[GGA-PBEsol] La2OsPd (Amm2, orthorhombic) (remark: doubtful: two programs disagree under PBEsol; without LO-TO splitting): highest zone-center phonon = 139 cm-1
[rVV10] gray arsenic (R-3m, rhombohedral), uniaxial strain ∥ [11-20]: -1% (remark: without LO-TO splitting): highest zone-center phonon = 250 cm-1 [measured: unstrained As (R-3m): highest zone-centre phonon 257 cm⁻¹ (A1g mode, crystalline arsenic, Raman)]
[GGA-PBEsol] CmPd2 (Fd-3m) (remark: not the ground state; without LO-TO splitting): highest zone-center phonon = 269 cm-1
[MACE-MPA-0 (machine-learned potential)] Zr4TiIn (P4/mmm) (remark: without LO-TO splitting): highest zone-center phonon = 177 cm-1
[WC] In2SbSe (P4/mmm) (remark: without LO-TO splitting): highest zone-center phonon = 165 cm-1
[GGA-PBEsol] CoAl5 (P4/mmm, tetragonal) (remark: without LO-TO splitting): highest zone-center phonon = 335 cm-1
[r²SCAN] W2GeC (P6_3/mmc, hexagonal), fixed Nb2GeC cell (remark: without LO-TO splitting): highest zone-center phonon = 555 cm-1
[HSE] ScTiIr (P-62m, hexagonal) (remark: without LO-TO splitting): highest zone-center phonon = 336 cm-1